Calculated properties

We ran PBE0-D3(BJ)//ωB97X-D3(BJ) on the gas-phase dissociative ionization e⁻ + AlMe2(SiCl3) → AlMe2⁺ + SiCl3 + 2 e⁻ (remark: not checked against measurements) and found that its thermochemical threshold energy at 0 K is 9.27 eV.
We ran B2GP-PLYP-D3(BJ)//ωB97X-D3(BJ) on the electron-induced heterolytic cleavage V(O)H → VH⁺ + O⁻ in the gas phase (remark: not checked against measurements) and found that its thermochemical threshold energy at 0 K is 12.06 eV.